Computed values

With r²SCAN+rVV10, we obtain for SnBiSb2 [P4/mmm] a plasma frequency of 8.46 eV, a rms Fermi velocity of 14.2 ×10⁵ m/s, a resistivity times mean free path of 10.2 ×10⁻¹⁶ Ω m², a lowest plasma frequency of 8.20 eV, a highest plasma frequency of 8.59 eV and a resistivity times mean free path along best axis of 9.97 ×10⁻¹⁶ Ω m². Calculations on Ca5Pt2Ga [I4/mcm] with r2SCAN yield an electrons per atom (filled shells, Pt 5d) of 9.5, a band centre from the Fermi level (filled shells, Pt 5d) of -3.07 eV, an electrons per atom (filled shells, Ga 4s) of 1.7, a band centre from the Fermi level (filled shells, Ga 4s) of -5.67 eV, an electrons per atom (filled shells, Ga 4p) of 3.5 and a band centre from the Fermi level (filled shells, Ga 4p) of -0.95 eV.